Measurements on unstrained InP (zinc blende, F-43m) find a band gap of 1.34 eV (300 K). zinc-blende InP (F-43m) (+1.2% [110]/[001] shear strain) was studied in GW (G0W0@PBE), where its theoretical band-gap energy equals 1.2 eV.

Au2ScGaSe4 (P-3m1) was studied in DFT-PBE, where its lowest zone-center optical phonon frequency (negative if imaginary) equals 12.59 cm⁻¹.

Within DFT-r2SCAN, AlTaTiC (P-3m1) (ordered P-3m1 structure with 0% unlike-atom pairs) is found to have a density of electronic states g(E) within roughly 0.4 eV on either side of the Fermi level of 0.301 states/eV per atom.

When Ti (hcp, P63/mmc) is measured, the bulk modulus is 108 GPa. Within GFN1-xTB (tight binding), fcc Ti is found to have a bulk modulus K of 155 GPa.